Calculated properties

shorted capacitor of wurtzite Al0.67Sc0.33N (0001) on Pt(111) and under Al(111), 8 cation planes thick, ordered alloy with zigzag chains of the rarer cation, fcc Pt and fcc Al strained to fit the film, abrupt single-domain model; PBEsol with a finer k-mesh on r2SCAN+rVV10 geometries (remark: not checked against measurements; an electrode reconstructed); energy difference between the two polarisation directions (upward minus downward): 2.04 J/m2